Computed values

* gaseous Ti(OH)4⁺, doublet, cation of: tetrahydroxotitanium: ωB97X-D3(BJ) distance from the Ti centre to the nearest ligand O atom 1.736 Å, longest center-to-ligand Ti–O distance 2.104 Å, smallest ∠(O–Ti–O) 95 deg, widest O–Ti–O angle 116 deg
* gaseous TiO(OH)⁻, triplet, anion of: hydroxooxotitanium: ωB97X-D3(BJ) (remark: a ground state's spin is unsure) distance from the Ti centre to the nearest ligand O atom 1.662 Å, longest center-to-ligand Ti–O distance 1.931 Å, O–Ti–O angle 126 deg